Calculated properties

[mBEEF] Ga3AlN3P (P3m1), neutral Al-on-Ga antisite (site 2 of 6), 48-atom cell, from the pure elements (remark: doubtful: it includes the strain energy of another functional's geometry): formation enthalpy = -1.0 eV
[BEEF-vdW] CuAgZnSiSe2Te2 (C2): energy relative to the composition-weighted average of Cu2ZnSiSe2Te2 and Ag2ZnSiSe2Te2 in their Fmm2 forms = 5.761 meV/atom